crystal  symmetry  case  theory  remark  formation energy [eV]
TaNb7N5  Amm2  neutral N vacancy (next to 6 Nb), 26-atom cell, from the pure elements  optPBE-vdW  doubtful: it includes the strain energy of another functional's geometry  2.6
Mn<sub>2</sub>Al<sub>3</sub>Si<sub>2</sub>  #8  neutral vacant Al site (site 3 of 3), 35-atom supercell, referenced to the pure elements  MACE-MPA-0 (machine-learned potential)  -  1.1